Computed values

r2SCAN predicts that Ni4Y2GeAs3 (P-4m2) (remark: doubtful: it includes the strain energy of another functional's geometry) has an E_form of -0.85 eV atom⁻¹.
optB88-vdW gives the neutral sulfur vacancy (site 6 of 6) in In2Li2SiS6 (Cc) (44-atom host supercell, chemical potentials taken from the elemental phases) (remark: doubtful: it includes the strain energy of another functional's geometry) a formation energy E_f of 2.37 eV.